First-principles data

| formula | symmetry | case | method | remark | VBM depth below vacuum [eV] |
|---|---|---|---|---|---|
| Mo1 Se1 Te1 | P63mc | ultrathin sheet, 1 layer | r2SCAN+rVV10 | doubtful | 5.72 |
| B2 N1 P1 | P3m1 | (11-20) slab, 5.8 Å film | r2SCAN meta-GGA | - | 5.42 |
| ordered AlP0.5As0.5 | R3m | (11-20) slab, 17.7 Å film | PBEsol+D3(BJ) | - | 5.38 |
| diamond cubic Si | Fd-3m | (001) slab, 21.7 Å film, hydrogen-capped | PW91 | - | 4.85 |